{"formula": "isolated system of one neutral lithium atom and one neutral zirconium atom", "case": "head-on impact, CM-frame energies, lowest electronic state obtained", "xc": "scalar-relativistic Hartree-Fock", "remark": "not checked against measurements", "minimum interatomic separation R_min in a collision at 1 eV [Å]": 2.054, "minimum interatomic separation R_min in a collision at 3 eV [Å]": 1.690, "minimum interatomic separation R_min in a collision at 10 eV [Å]": 1.308, "minimum interatomic separation R_min in a collision at 30 eV [Å]": 1.021, "minimum interatomic separation R_min in a collision at 100 eV [Å]": 0.726, "minimum interatomic separation R_min in a collision at 300 eV [Å]": 0.503}
{"formula": "isolated system of one neutral helium atom and one neutral lanthanum atom", "case": "head-on impact, CM-frame energies, lowest electronic state obtained", "xc": "scalar-relativistic Hartree-Fock", "remark": "not checked against measurements", "minimum interatomic separation R_min in a collision at 1 eV [Å]": 1.986, "minimum interatomic separation R_min in a collision at 3 eV [Å]": 1.667, "minimum interatomic separation R_min in a collision at 10 eV [Å]": 1.328, "minimum interatomic separation R_min in a collision at 30 eV [Å]": 1.009, "minimum interatomic separation R_min in a collision at 100 eV [Å]": 0.715, "minimum interatomic separation R_min in a collision at 300 eV [Å]": 0.4889}
{"formula": "isolated system of one neutral argon atom and one neutral ruthenium atom", "case": "head-on impact, CM-frame energies, lowest electronic state obtained", "xc": "scalar-relativistic CCSD(T)", "remark": "not checked against measurements", "minimum interatomic separation R_min in a collision at 3000 eV [Å]": 0.3855}
{"formula": "isolated Mo⁰–Mo⁰ atom pair", "case": "head-on impact, CM-frame energies, lowest electronic state obtained", "xc": "scalar-relativistic MP2", "remark": "not checked against measurements; less sure, as one determinant describes the pair poorly", "minimum interatomic separation R_min in a collision at 100 eV [Å]": 1.105, "minimum interatomic separation R_min in a collision at 300 eV [Å]": 0.901}
{"formula": "isolated system of one neutral sodium atom and one neutral yttrium atom", "case": "head-on impact, CM-frame energies, lowest electronic state obtained", "xc": "scalar-relativistic ωB97M-V", "remark": "not checked against measurements", "minimum interatomic separation R_min in a collision at 1000 eV [Å]": 0.4808, "minimum interatomic separation R_min in a collision at 3000 eV [Å]": 0.3134}
{"formula": "isolated system of one neutral sodium atom and one neutral mercury atom", "case": "head-on impact, CM-frame energies, lowest electronic state obtained", "xc": "scalar-relativistic Hartree-Fock", "remark": "not checked against measurements", "minimum interatomic separation R_min in a collision at 1000 eV [Å]": 0.548, "minimum interatomic separation R_min in a collision at 3000 eV [Å]": 0.3766}
{"formula": "isolated system of one neutral ruthenium atom and one neutral tin atom", "case": "head-on impact, CM-frame energies, lowest electronic state obtained", "xc": "scalar-relativistic r²SCAN", "remark": "not checked against measurements", "minimum interatomic separation R_min in a collision at 1 eV [Å]": 1.922, "minimum interatomic separation R_min in a collision at 3 eV [Å]": 1.849, "minimum interatomic separation R_min in a collision at 10 eV [Å]": 1.693, "minimum interatomic separation R_min in a collision at 30 eV [Å]": 1.481, "minimum interatomic separation R_min in a collision at 100 eV [Å]": 1.210, "minimum interatomic separation R_min in a collision at 300 eV [Å]": 0.952}
{"formula": "an isolated pair of neutral Mn and Lu atoms", "case": "lowest electronic state found, head-on collision, by centre-of-mass energy", "xc": "scalar-relativistic r²SCAN", "remark": "not checked against measurements", "minimum interatomic separation R_min in a collision at 1 eV [Å]": 1.837, "minimum interatomic separation R_min in a collision at 3 eV [Å]": 1.678, "minimum interatomic separation R_min in a collision at 10 eV [Å]": 1.468, "minimum interatomic separation R_min in a collision at 30 eV [Å]": 1.262, "minimum interatomic separation R_min in a collision at 100 eV [Å]": 1.030, "minimum interatomic separation R_min in a collision at 300 eV [Å]": 0.829}
{"formula": "isolated system of one neutral magnesium atom and one neutral nickel atom", "case": "head-on impact, CM-frame energies, lowest electronic state obtained", "xc": "scalar-relativistic CCSD(T)", "remark": "not checked against measurements", "minimum interatomic separation R_min in a collision at 1 eV [Å]": 1.823, "minimum interatomic separation R_min in a collision at 3 eV [Å]": 1.620, "minimum interatomic separation R_min in a collision at 10 eV [Å]": 1.352, "minimum interatomic separation R_min in a collision at 100 eV [Å]": 0.869, "minimum interatomic separation R_min in a collision at 300 eV [Å]": 0.648, "minimum interatomic separation R_min in a collision at 1000 eV [Å]": 0.4344}
{"formula": "an isolated pair of neutral O and Ru atoms", "case": "lowest electronic state found, head-on collision, by centre-of-mass energy", "xc": "scalar-relativistic MP2", "remark": "not checked against measurements", "minimum interatomic separation R_min in a collision at 1000 eV [Å]": 0.4427}
{"formula": "an isolated pair of neutral Ba and Pb atoms", "case": "lowest electronic state found, head-on collision, by centre-of-mass energy", "xc": "scalar-relativistic PBE0", "remark": "not checked against measurements", "minimum interatomic separation R_min in a collision at 300 eV [Å]": 1.061, "minimum interatomic separation R_min in a collision at 1000 eV [Å]": 0.794, "minimum interatomic separation R_min in a collision at 3000 eV [Å]": 0.582}
{"formula": "isolated system of one neutral beryllium atom and one neutral iridium atom", "case": "head-on impact, CM-frame energies, lowest electronic state obtained", "xc": "scalar-relativistic PBE0", "remark": "not checked against measurements; lacks spin-orbit coupling, which matters here", "minimum interatomic separation R_min in a collision at 1 eV [Å]": 1.448, "minimum interatomic separation R_min in a collision at 3 eV [Å]": 1.378, "minimum interatomic separation R_min in a collision at 10 eV [Å]": 1.231, "minimum interatomic separation R_min in a collision at 30 eV [Å]": 1.024, "minimum interatomic separation R_min in a collision at 100 eV [Å]": 0.789}